Simulation summary

We ran DFT (PBEsol) on 6.25 cat.% Si-doped tetragonal Hf0.5Zr0.5O2 (P42/nmc) with 3.12% uncompensated O vacancies per O site (0 GPa, Hf15Zr15Si2O62 quasirandom supercell, single configuration) (remark: the same calculation in r2SCAN+rVV10 missed its lab check; the polar phase is strongly distorted; the tetragonal cell is distorted, and is tetragonal only on average) and found that its total energy difference with respect to the polar Pca2_1 polymorph is -2.1 meV per formula unit.

When SiCl2OC(CH3)(CHC(CH3)(O))* → SiClOC(CH3)(CHC(CH3)(O))* + Cl* on the Si-terminated IrSi(011) surface (b < a < c) is calculated with RPBE//rev-vdW-DF2 (remark: not checked against measurements), the reaction energy for separately adsorbed reactants and products is -1.02 eV.

We ran r2SCAN+rVV10 on Ca/Zr co-substituted wurtzite Al0.75Sc0.25N with cation-site fractions of 4.17% Ca and 4.17% Zr (0 GPa, Al32Sc12Zr2Ca2N48 quasirandom supercell, single configuration) and found that its average Born effective charge of Al perpendicular to the c axis is 2.63 e, its mean Z*_zz of Al (z ∥ c) is 2.76 e, its average Born effective charge of Zr perpendicular to the c axis is 3.89 e, its mean Z*_zz of Zr (z ∥ c) is 4.28 e, its average Born effective charge of Sc perpendicular to the c axis is 3.02 e and its mean Z*_zz of Sc (z ∥ c) is 3.28 e.

When ZrO2:Al,Gd (P21/c monoclinic), Al on 6.25% and Gd on 6.25% of cation sites, compensating vacancies on 3.12% of O sites (0 GPa, Zr28Al2Gd2O62 quasirandom supercell, single configuration) is calculated with DFT (r2SCAN) (remark: not checked against measurements; a more distorted form of the stress-free polar phase is lower), the total energy difference with respect to the polar Pca2_1 polymorph is -46.7 meV per formula unit.

We ran ωB97M-V with measured sublimation enthalpies and rev-vdW-DF2's formation energy of the solid on the reaction Ti(C6H6)2(g) + 1/2 [AlI3]2(g) + 3/2 H2(g) → TiAl(s) + 2 C6H6(g) + 3 HI(g) (remark: this method missed its lab check) and found that its ΔH_rxn(298 K) is 1.69 eV.

When the reaction Si-O + H2S → Si-SH + H-O of one molecule with one Si-O bond in SiO2 in the amorphous state (one scissile bond of 1.64 Å selected for a low-lying transition state, with 4 O around the target Si and 2 Si around the leaving O, whose other bond is at 128° to it) is calculated with rev-vdW-DF2 on r2SCAN+rVV10 geometries (remark: barely checked against measurements; a learned potential made the glass; probably about 0.2 eV too low, to judge by coupled cluster on molecules), the saddle-point energy (isolated molecule + pristine glass taken as zero) is 0.95 eV and the E_a (from the molecule's lowest state next to the bond) is 1.26 eV.

We ran r2SCAN+rVV10 on the reaction B-O + H2O → B-OH + H-O of one molecule with one B-O bond in borosilicate glass with four B to 15 Si (modelled as Si30B8O72) (at one 1.36 Å bond picked as typical, with the attacked B bonded to 3 O, and the leaving O to 1 B and 1 Si at an angle of 150° to the bond) (remark: barely checked against measurements; the glass is a bond-switching model; probably about 0.2 eV too low, to judge by coupled cluster on molecules) and found that its saddle-point energy (isolated molecule + pristine glass taken as zero) is 0.57 eV and its E_a (from the molecule's lowest state next to the bond) is 1.13 eV.

We ran DFT (r2SCAN) on a Ga atom (bonded to 4 O; 3.94 Å from the defect) at an O vacancy holding one H (charge +1; as H on metal; the missing O was bonded to 1 In and 3 Zn; nearest metals Zn at 1.8 Å, Zn at 2.0 Å, In at 2.2 Å, Zn at 2.6 Å and Ga at 3.3 Å) in amorphous InGaZnO4 (remark: such values missed their lab check; a learned potential made the glass) and found that its NQCC C_Q for Ga-71 is 18.2 MHz and its electric field gradient asymmetry parameter is 0.71.

When gaseous V(NH2) (name: amidovanadium) is calculated with ωB97X-D3(BJ), the ω_harm (mode 1 of 6, numbered by increasing wavenumber) is 469 1/cm, the ω_harm (mode 2 of 6, numbered by increasing wavenumber) is 507 1/cm, the ω_harm (mode 3 of 6, numbered by increasing wavenumber) is 664 1/cm, the ω_harm (mode 4 of 6, numbered by increasing wavenumber) is 1564 1/cm, the ω_harm (mode 5 of 6, numbered by increasing wavenumber) is 3544 1/cm and the ω_harm (mode 6 of 6, numbered by increasing wavenumber) is 3632 1/cm.

We ran r2SCAN ΔSCF on r2SCAN+rVV10 geometries on an F atom (in CF; bonded to C) of reacted CF2 (split into CF (on Al and Ni) and F (on Al)) on pristine NiAl(110) (adsorbed at an areal density of 1.08/nm²) (remark: its lab check passed, but had no case like this; other products may be lower) and found that its binding energy of the F 1s photoemission line (zero at the Fermi level, calibrated using one measured line) is 684.82 eV.

When polar orthorhombic (Pca21) HfO2 with Nd on 6.25% of the cation sites and compensating vacancies on 1.56% of the O sites (stress-free, one quasi-random Hf30Nd2O63 cell) is calculated with DFT-LDA, the ε_r^S (static, mean) is 21.7, the long-axis (a) static dielectric constant, strain-clamped is 19.3, the static dielectric constant along b at fixed strain is 23.4 and the static dielectric constant along the polar c axis at fixed strain is 22.4.

We ran one-shot HSE06 on r2SCAN+rVV10 orbitals and geometries on an isolated slab with 8 metal-atom layers built from bulk P21/c HfO2 in the (011) orientation (37 Å² surface cell with 3 O chemisorbed on each side of the slab in a peroxide configuration) (remark: not checked against measurements; the k-mesh can miss a band edge) and found that its IE (higher-E_vac face) is 8.18 eV, its IP (surface with the lower vacuum level) is 6.95 eV, its electron affinity χ on the side with the higher vacuum level is 3.81 eV, its electron affinity χ at the face with the lower vacuum level is 2.57 eV and its computed bandgap energy (counting any surface states) is 4.37 eV.

When the F_N defect in BN in F-43m (q = +1, 1 unpaired spin, defect density 1e20 cm⁻³, without phonon-carrier scattering) is calculated with r2SCAN + T-matrix and Boltzmann transport (remark: this method missed its lab check on dopants that give free carriers; the defect's scattering is probably a little low; leaves out scattering by the defect's spin or reorientation; rough, as an atom is too loosely held to be harmonic), the κ_L (300 K, defect IFC perturbation only) is 315 W/(m·K).

We ran PBEsol on r2SCAN+rVV10 geometries on rutile TiO2 with 1 Sn for Ti in 8 formula units ((110) film clamped to the lattice of RuO2, space group C2/m, the ideal rutile cell's axes a ≤ b) (remark: not checked against measurements) and found that its average BEC of O along a is -3.01 e, its average Born effective charge of O along the b axis is -3.01 e and its mean Z*_cc(O) is -3.50 e.

We ran DFT (PBEsol) on Ir5/Pt(111) (unreacted adsorbed state) (remark: the same calculation in r2SCAN+rVV10 missed its lab check) and found that its energy of the heaped or upright form less the flat-lying form is 0.30 eV.

When the reaction NH3(g) → NH2* + H* (dissociative adsorption; NH2 goes to the Si adatom and H to the Si rest atom) at an adatom and the nearest rest atom (bare Si and bare Si) on clean Si(111)-2×2 with adatoms (1.54 nm² cell) is calculated with r2SCAN+rVV10 (remark: this method missed its lab check on barriers; a spin crossing wasn't calculated; the surface has already gained unpaired spins), the energy barrier relative to the adsorbed reactants is 0.66 eV.

When the atomic F adsorbate on the Mo(110) slab (1.8 F atoms per nm², energetically preferred site) is calculated with rev-vdW-DF2, the F vibrational frequency (lowest of three modes, frozen lattice) is 173 1/cm, the middle of three vibrational eigenfrequencies with only the F atom free to move is 208 1/cm and the highest of the three F normal-mode frequencies in a rigid host is 355 1/cm.

We ran RPBE on Ni_Si–V_Si defect complex in nickel silicide Ni3Si in Pm-3m (remark: the same calculation in r2SCAN missed its lab check on diffusion in compounds; uses lower magnetic states in which it wasn't relaxed) and found that its migration energy is 1.67 eV, its diffusion activation energy Q, E_f + E_m, stoichiometric composition at 300 °C is 4.58 eV and its migration energy referenced to the lowest-energy metastable state on the migration path is 1.57 eV.

We ran r2SCAN + T-matrix and Boltzmann transport on the Co_In defect in cubic In2O3 (indium site of S6 point symmetry, uncharged defect) (remark: this method missed its lab check) and found that its concentration of defects at which the phonon thermal conductivity at 300 K falls by 10% is 2.2e+20 cm⁻³.

When an O atom (bonded to 1 Ga and 2 Zn; 3.16 Å from the defect) at an O vacancy holding one H (charge -1; as H on metal; the missing O was bonded to 4 Zn; nearest metals Zn at 1.8 Å, Zn at 1.8 Å, Zn at 2.2 Å, Zn at 2.7 Å and Zn at 3.3 Å) in non-crystalline Ga-Zn oxide of metal composition Ga:Zn = 1:5 is calculated with LAK on r2SCAN geometries (remark: such values missed their lab check; a learned potential made the glass; metals trap two of the electrons, and in HSE06 such forms are almost never as stable as charge +1), the ¹⁷O quadrupole coupling constant (C_Q) is 4.67 MHz.

We ran r2SCAN on HSE06 geometries on a vacancy of P in zinc-blende GaP in F-43m (charge 0, spin 1/2, about Cs symmetry) (remark: this charge is never the stable one) and found that its sum of Ga atomic spin populations is 0.63 electrons and its sum of P atomic spin populations is 0.37 electrons.

When the reaction CH3* + H* → CH4(g) (recombinative desorption) at two bonded surface atoms (Ga-CH3 and As-H) on otherwise unpassivated In0.5Ga0.5As(110) surface (1.46 nm² surface cell) is calculated with r2SCAN+rVV10 (remark: this method missed its lab check on barriers; a higher saddle may lie on the way; one random arrangement of the alloy), the E_act is 1.49 eV and the E_b,rev referenced to the adsorbed products is 1.89 eV.

We ran r2SCAN+rVV10//rev-vdW-DF2 on atomic H adsorbed on Si-terminated CoSi2(111) precovered with 1.3 Co(Cp) per nm² (surface cell area 1.49 nm²) (remark: the same calculation in rev-vdW-DF2 missed its lab check on clean surfaces) and found that its reaction energy of formation from gaseous H2 is -0.48 eV.

When the aqueous cleavage of the Ge-Si bond of Ge(SiH3)2F-SiH3 (a cluster model of SiGe) by water (3 further explicit waters, in pure water, associative path) is calculated with ωB97M-V/SMD//B3LYP-D4 (remark: this method missed its lab check; ωB97M-V's barriers for Ge and SiGe are far above those from measured etch rates), the gas-phase electronic contribution to the activation free energy at 25 °C is 156.7 kJ/mol, the implicit solvation term in ΔG‡ (25 °C) is -21.0 kJ/mol, the contribution of the zero-point energy change to the free energy of activation at 25 °C is -14.3 kJ/mol, the thermal correction to ΔH‡ at 25 °C (ZPE not included) is -0.9 kJ/mol and the entropy correction (-TΔS) to the Gibbs activation energy at 25 °C is 45.8 kJ/mol.

We ran PBE0-D3(BJ)//ωB97X-D3(BJ) on gaseous FeCl2(CO)3 (name: tricarbonyldichloroiron) (remark: a ground state's spin is unsure) and found that its E(triplet) − E(quintet) is 0.10 eV and its electronic energy difference (singlet minus quintet) is 0.29 eV.

When intermetallic Lu2Au2In in P4/mbm (relaxed using the r2SCAN functional) is calculated with LAK + Boltzmann transport with a constant mean free path (remark: the same calculation in r2SCAN missed its lab check; so anisotropic that a polycrystal's value can lie far from the mean), the ordinary Hall coefficient for B ∥ a and ω_cτ ≪ 1 at 295 K (R_H < 0 for electrons) is 3.03 ×10⁻¹⁰ m³/C, the low-field ordinary Hall coefficient R_H at 295 K for B ∥ c is -3.01 ×10⁻¹⁰ m³/C and the direction-averaged ordinary low-field Hall coefficient R_H at 295 K (negative for electrons) is 1.02 ×10⁻¹⁰ m³/C.

We ran ωB97M-V/SMD//B3LYP-D4 with no outer waters on the neutral complex [Ga(C3H2O4)(OH)(H2O)3] in water (octahedral, singlet, ligand bound by 2 carboxyl O; ligand, in any protonation state: malonate) and found that its Ga–O(carboxy) WBI is 0.46, its gallium–hydroxo Wiberg bond order (WBO) is 0.66 and its WBI for the Ga–O_water bond is 0.32.

When scandium-doped wurtzite GaN (20.8% of cation sites) (0 GPa, Ga38Sc10N48 quasirandom supercell, single configuration) is calculated with DFT-LDA, the lattice constant a is 3.222 angstrom and the lattice constant c is 5.157 angstrom.

We ran r2SCAN + T-matrix and Boltzmann transport on the Mo_B defect in zinc-blende BP in F-43m (q = +1, 2 unpaired spins, without phonon-carrier scattering) (remark: this method missed its lab check on dopants that give free carriers; leaves out scattering by the defect's spin or reorientation) and found that its concentration of defects at which the phonon thermal conductivity at 300 K falls by 10% is 1.3e+18 cm⁻³ and its concentration of defects at which the phonon thermal conductivity at 300 K falls by 50% is 2.4e+19 cm⁻³.

When AuAl in P21/m is calculated with PBEsol + Boltzmann transport (remark: the same calculation in r2SCAN missed its lab check), the λ_xx (ρλ/ρ_ph) at 295 K, along a is 11.8 nm, the λ_yy (ρλ/ρ_ph) at 295 K, along b is 11.5 nm, the zz electron mean free path at 295 K, as ρλ over the phonon-limited resistivity is 14.2 nm, the current-weighted electron mean free path at 295 K, xx, along a is 12.4 nm, the current-weighted electronic mean free path along b (yy) at T = 295 K is 13.2 nm and the current-weighted electron mean free path at 295 K, zz is 15.6 nm.

We ran r2SCAN+rVV10 on the reaction Si-N + H2S → Si-SH + H-N of one molecule with one Si-N bond in amorphous hydrogenated silicon carbonitride (a-SiCN:H) containing 39 at.% hydrogen (Si36N22C28H54 model) (at one 1.73 Å bond taken as typical, where the attacked silicon bonds to 2 N and 2 C and the departing nitrogen to 1 H and 2 Si, making angles of 121° and 123° with the bond) (remark: the glass is a bond-switching model) and found that its ZPVE contribution to the reactant-complex energy (w.r.t. the infinitely separated molecule and glass) is 0.09 eV.

We ran DFT (r2SCAN) on Ga2O3 in C2/m (β-gallia-type structure, axes b < c < a, β = 104°, in biaxial tension in (010), equal strains in the plane, free along its normal) (remark: past the first instability in r2SCAN) and found that its volumetric strain under a biaxial strain of 8% is 12.7 %, its volumetric strain under a biaxial strain of 8.5% is 13.6 %, its volumetric strain under a biaxial strain of 9% is 14.5 %, its volumetric strain under a biaxial strain of 10% is 16.4 %, its volumetric strain under a biaxial strain of 11% is 18.5 % and its volumetric strain under a biaxial strain of 12% is 20.7 %.